DFT results

interstitial C near the interface of nitrided SiO2 on 4H-SiC(11-20), 0.9 Å into the 4H-SiC from interface 2, bonded to 1 O at charge +2, bonded to 1 N + 3 Si at charge -2 by HSE06 hybrid DFT (remark: one site in one model; not converged with the cell's size; its depth differs with its charge; this method missed its lab check; includes rebonding) -> Franck–Condon level for +2 → +1 above the valence band top of 4H-SiC 3.11 eV, energy gained by relaxing the defect in charge state +1 from the geometry of charge state +2 2.69 eV, mass-weighted structural difference between the equilibrium geometries in charge states +2 and +1 20.3 amu^½ Å